{"formula": "WC–HfO₂–SiO₂ trilayer (HfO₂ thickness 2.6 nm, SiO₂ thickness 0.5 nm, cap-plane Y count 1, O-plane C count 2)", "xc": "DFT-PBE", "work of separation [J/m²]": 6.98}
{"formula": "Ni₅Al", "sg": "P2/m", "xc": "DFT-PBE", "largest atomic moment [μB]": 0.67, "magnetisation [T]": 0.35, "size of the spin polarisation at Fermi level [%]": 67, "lead of parallel spins over the best other order [meV per magnetic atom]": 20}
{"formula": "Nb2TeSe2O13", "sg": "C2", "case": "(001) surface", "xc": "HSE06, with the vacuum from r²SCAN+rVV10", "electron affinity by HSE06 at the most stable face [eV]": 6.88}
{"formula": "NiIn₂", "sg": "Fm3̄m", "case": "(111) face", "xc": "RPBE", "adsorption energy of H by RPBE [eV]": -0.06, "adsorption energy of CO by RPBE [eV]": -1.07, "adsorption energy of H less that of CO by RPBE [eV]": 1.01}